Crystal; Space group; experimental value; Functional; Remark; Enthalpy of formation [eV/atom]
CdHgSeTe; Fmm2; -; r2SCAN meta-GGA; -; -0.42
C14H4Se12; P-1; -; r2SCAN+rVV10; doubtful: it includes the strain energy of another functional's geometry; 0.47
As3Ge2Hg2P; C2; -; DFT-LDA; doubtful: it includes the strain energy of another functional's geometry; -0.03
Sc4LiAg3; P4/mmm; -; MS-B86bl; -; -0.23
AgLi4; I4/m; -; SevenNet-l3i5 (machine-learned potential); -; -0.13
CdSnTi6; Pmm2; -; OFR2; doubtful: it includes the strain energy of another functional's geometry; -0.15
C18H12N2O2; C2; -; DFT-LDA; doubtful: it includes the strain energy of another functional's geometry; -0.03
Ga4InIrY; P4/mmm; -; SevenNet-l3i5 (machine-learned potential); -; -0.55
MgPb3Se4; P-43m; -; mBEEF; -; -0.60
PtCu2Al3; P-3m1; -; optB86b-vdW; -; -0.48
BaCuSbTe3; P2_1/m; -; DFT (PBEsol); -; -0.64
CoLaSb; I4_1md; -; HSE06 hybrid DFT; doubtful: it relaxed to a cell whose proportions differ from the given one's by over 8%; -0.51
Ba2Li2S5U; C2/m; -; r2SCAN meta-GGA; -; -2.06
B3Ca5FO9; Cm; -; SevenNet-l3i5+D3(BJ) (machine-learned potential); -; -3.09
NbS6SnZr; P3m1; -; r2SCAN+rVV10; -; -1.20
CoAg3; Pm-3m; -; PET-OMat-S (machine-learned potential); -; 0.35
HfS2Se2Zr; P2/m; -; vdW-DF2; -; -1.57
SSeTe2W2; P3m1; -; RPA@r2SCAN; -; -0.40
Ca7Sb3O2; I4/mmm; -; MACE-MPA-0 (machine-learned potential); -; -1.71
HfMo2S8; C2/m; -; DFT-LDA; doubtful: it includes the strain energy of another functional's geometry; -0.61
O8TiZn6; Fm-3m; -; SevenNet-0 (machine-learned potential); -; -1.65
B3RbS5; P1; -; BLYP+D3(BJ); doubtful: it includes the strain energy of another functional's geometry; -0.93
Au2GaTi; P4/mmm; -; SevenNet-l3i5 (machine-learned potential); doubtful: it relaxed to a cell whose proportions differ from the given one's by over 8%; -0.35
PtZr; Pm-3m; PtZr (Cmcm): formation enthalpy -190 kJ/mol, or -0.99 eV/atom; AM05; doubtful: it includes the strain energy of another functional's geometry; -0.88